We ran r²SCAN+rVV10 on NH4InBr2 in No. 216 and found that its total magnetic moment per atom is 0.00 Bohr magnetons per atom.
When TlBiS2 in No. 227 is calculated with DFT-r2SCAN, the total magnetic moment per atom is 0.00 Bohr magnetons per atom.
We ran r²SCAN+rVV10 on Bi2Te3 in C2/m and found that its total magnetic moment per atom is 0.00 Bohr magnetons per atom.
When MgPd2 in No. 62 is calculated with r²SCAN+rVV10, the total magnetic moment per atom is 0.00 Bohr magnetons per atom.
When MgGa2 in No. 65 is calculated with DFT-r2SCAN, the total magnetic moment per atom is 0.00 Bohr magnetons per atom.
When Cs2CuScCl6 in No. 225 is calculated with DFT-HSE06, the total magnetic moment per atom is 0.00 Bohr magnetons per atom.
When PdPS in No. 198 is calculated with DFT-r2SCAN, the total magnetic moment per atom is 0.00 Bohr magnetons per atom.
When O2-LiCoO2 in P63mc is calculated with r²SCAN+U, the total magnetic moment per atom is 0.00 Bohr magnetons per atom.